| Compound | Symmetry | Case | measured | Theory | Remark | WF [eV] |
|---|---|---|---|---|---|---|
| (11-20) PbSn surface | R-3m | thickness t = 5.1 Å | - | DFT-PBEsol | - | 4.1 |
| (110) TiCo2Al surface | P4/mmm | thickness t = 6.2 Å | - | vdW-DF-cx | - | 4.4 |
| (001) ZrTa2C3 surface | I4/mmm | thickness t = 6.8 Å | - | DFT-PBEsol | - | 3.6 |
| CoSn2 | - | (101)-oriented film, t ≈ 8 Å, outermost Sn atoms replaced with Sc | - | DFT-PBEsol | - | 3.9 |
| (001) FeB-type TiSi surface | - | thickness t = 19.9 Å | - | DFT (LDA) | - | 4.3 |
| (11-20) CuPt-ordered GaAs0.5Sb0.5 surface | - | thickness t = 6.3 Å | - | DFT-PBEsol | - | 4.8 |
| (100) YFe2B2 surface | I4/mmm | thickness t = 3.6 Å | - | DFT-PBE | - | 3.2 |
| ordered Sn0.5Ge0.5HfO3 | - | Nb_Hf in a sheet, sublattice concentration 1/6 | - | DFT (LDA) | doubtful | 3.9 |
| (100) Al2Cd surface | I4/mmm | thickness t = 6.1 Å | - | DFT-PBE | - | 4.3 |
| (100) orthorhombic RuB2 surface | - | thickness t = 4.3 Å | - | optB88-vdW | - | 5.1 |
| B2 NiMn | Pm-3m | (110) surface, 16.3 Å film | - | WC | - | 4.5 |
| (10-11) GeBi2S2Te2 surface | R-3m | thickness t = 3.5 Å | - | DFT (LDA) | - | 4.6 |
| ScCo2Si2 | I4/mmm | (100) surface, 3.7 Å film | - | DFT-PBEsol | - | 4.5 |
| (0001) Nb3S4 surface | P63/m | thickness t = 5.0 Å | - | DFT-PBEsol | - | 4.3 |
| (110) gamma''-FeN surface | - | thickness t = 7.4 Å | - | DFT-PBEsol | doubtful | 5.1 |
| VOBr | Pmmn | 2D sheet, number of layers: 2 | - | DFT (LDA) | - | 5.0 |
| ordered Hf0.5Ti0.5Si | - | (010)-oriented film, thickness ≈ 10 Å, indices referred to the ordered cell, Zr substituted for the outermost Hf | - | DFT-PBE | - | 3.7 |
| (010) Fe2CoNi surface | Cm | thickness t = 6.3 Å | - | DFT-PBE | - | 4.3 |
| (111) bcc Nb surface | - | thickness t = 6.7 Å | work function = 4.36 eV (bcc, single crystal, (111) face) | DFT-PBE | - | 3.6 |
| (110) rock-salt TiN surface | - | thickness t = 9.0 Å | TiN (Fm-3m): work function = 4.6 eV | DFT-PBEsol | - | 3.2 |
| YCI | - | 2D sheet | - | DFT (LDA) | - | 4.6 |
| NiGaS2Cl2 | - | 2D sheet | - | DFT-r2SCAN | doubtful | 5.9 |
| Mn2CoNiP2 | Pmn21 | (100) surface, 5.1 Å film | - | DFT-PBEsol | - | 4.7 |
| NbIr3 | - | (111)-oriented film, t ≈ 9 Å, outermost Ir atoms replaced with Co | - | DFT-PBE | - | 4.5 |